Computed values

HSE06-D3(BJ)//r2SCAN+rVV10 run on clean 2×1 Si(001) with all top-layer sites occupied by germanium, reaction Al (second layer) + Ge (top layer) → Al (top layer) + Ge (second layer) (direct exchange between the top two layers; the two bonded atoms swap places directly, with no adatom or vacancy to help), 2.36 nm² cell (remark: not checked against measurements; its electronic state is in doubt) finished: transition-state energy relative to an intermediate = 1.27 eV, reverse reaction barrier = 1.53 eV
r2SCAN + one-dimensional multiphonon theory with HSE06 coupling run on alpha-quartz silicon(IV) oxide, point defect Re_Si, net spin 1 μB at charge 0 and 2 μB at charge -1, in a metastable form at charge -1 (remark: from an extrapolated curve; other routes probably dominate; depends on where the coupling is taken; such values missed their lab check badly, and real capture can be far faster) finished: electron capture cross section by direct multiphonon emission at 300 K for the defect in charge state 0 = 8.3e-18 cm²
r2SCAN run on monoclinic gallium sesquioxide, point defect Hg_Ga, on the Ga site with 6 O neighbours at a mean 2.00 Å, net spin 2 μB at charge +1 and 1 μB at charge 0 (remark: such values missed their lab check) finished: effective vibrational energy ħΩ of the charge +1 state along the +1/0 configuration coordinate = 30 meV, E_rel (q = 0, from the q = +1 geometry) = 0.73 eV, HR factor, q = 0, starting at the q = +1 geometry = 18, effective vibrational energy ħΩ of the charge 0 state along the +1/0 configuration coordinate = 31 meV, emission linewidth at 0 K for electron capture by the +1 charge state = 0.45 eV
HSE06 run on O vacancy occupied by a single H atom in amorphous In-Ga-Zn-O (In:Ga:Zn = 1:4:1), mean over 3 sites with 2 Ga + 1 Zn around the site (remark: a learned potential made the glass; not checked against measurements) finished: reaction energy per H atom for vacancy filling by H2 gas (negative if favourable), vacancy charge 0 empty and +1 filled, E_F at the conduction band minimum = 0.15 eV, reaction energy per H atom for vacancy filling by H2 gas (negative if favourable), vacancy charge +2 empty and +1 filled, E_F at the conduction band minimum = -0.82 eV